Hf4ZnAlO2 (P-6m2) by revTPSS → calculated VBM–CBM gap 0.00 eV
Ba₂AsCl (R3̄m), at the lattice parameters of Ba₂PCl by PBE0@PBE → calculated VBM–CBM gap 2.27 eV
HgZn₄Te₄S (I4̄) by DFT-PBEsol (remark: doubtful) → low-frequency dielectric constant 13.3
TiNb₅W₂Al₄ (I4mm), shear strain of +1.2% between the [110] and [001] directions by MACE-MPA-0 (machine-learned potential) (remark: doubtful: the cells may differ in a second way, such as a distortion that only some of them made, so their differences needn't come from the stated change) → lowest ω_opt(Γ) (< 0 if imaginary) -38.68 1/cm
BeCd2ZnSe4 (R3m) by PET-OMAD-S (machine-learned potential) → lowest ω_opt(Γ) (< 0 if imaginary) 28.16 1/cm, directionally averaged lattice thermal conductivity κ_L at 300 K 3.826 W/m·K, κ_ph(300 K) perpendicular to the c axis 4.586 W/m·K, lattice contribution to the c-axis thermal conductivity at 300 K 2.306 W/m·K, average lattice thermal conductivity of the isotopically pure crystal at 300 K 3.916 W/m·K
MgHg₃S₂Te₂ (R3m) by PET-OMAD-S (machine-learned potential) → cell volume per atom 29.4 A^3/atom
GaAlSb₂S₆ (R3m) by SCAN (remark: doubtful: it includes the strain energy of another functional's geometry) → formation energy -0.53 eV per atom
InGaBi₂ (Pmm2) by DFT-PBEsol (remark: doubtful) → avg. Fermi velocity v_F 9.302 10⁵ m/s
InCdF₂Cl (P4mm) by mTASK → calculated VBM–CBM gap 3.48 eV
SiN₂ (Pa3̄) by DFT-r2SCAN (remark: without LO-TO splitting) → highest phonon wavenumber at q = 0 (without LO–TO splitting) 1019 1/cm
Ag2PdS2 (Cmc21) by DFT-HSE06 (remark: doubtful: it relaxed to a cell whose proportions differ from the given one's by over 8%) → cell volume per atom 19.7 A^3/atom
LaLuO₃ (Pmn2₁) by DFT-r2SCAN → hole conductivity effective mass (directional harmonic mean) 3.435 m0, largest normal-mode wavenumber at the simulation cell's Brillouin-zone center 598.0 1/cm, La₂O₃–Lu₂O₃ mixing energy (Pnma endmembers as reference) 65.10 meV per atom
NaSnBr₃ (Cmc2₁), ε_biax = +1.5% in the (010) plane, all other strains zero by r²SCAN+rVV10 → E_strain 1.536 meV per atom, average of the two in-plane principal stresses (tension taken as positive) 0.500 GPa
LiTiPdAl (F4̄3m) by DFT-PBEsol → formation energy -0.59 eV per atom
MgCd₅Te₆ (P3m1) by DFT-HSE06 → calculated direct gap E_g,dir 1.728 eV
ilmenite-type ZnTiO₃ (R3̄), +0.75% axial strain in the [0001] direction by DFT (LDA) → cell volume per atom 10.0 A^3/atom